zinc-blende AlP (F-43m), B on P's site, charge -2, no free-carrier scattering, 1e20 defects/cm³ / r2SCAN + T-matrix and Boltzmann transport (remark: this method missed its lab check on dopants that give free carriers) / average phonon-defect relaxation rate 1/τ at 1 THz, mass mismatch only: 0.018 ns⁻¹ / average phonon-defect relaxation rate 1/τ at 1.5 THz, mass mismatch only: 0.094 ns⁻¹ / average phonon-defect relaxation rate 1/τ at 2 THz, mass mismatch only: 0.31 ns⁻¹ / average phonon-defect relaxation rate 1/τ at 3 THz, mass mismatch only: 1.9 ns⁻¹ / average phonon-defect relaxation rate 1/τ at 4 THz, mass mismatch only: 9.0 ns⁻¹ / average phonon-defect relaxation rate 1/τ at 6 THz, mass mismatch only: 27 ns⁻¹